Simulation summary

## rhombohedral LaNaOSe in R3m, rhombohedral
DFT (PBE) results
remark: without LO-TO splitting
ω_max(Γ): 295 cm⁻¹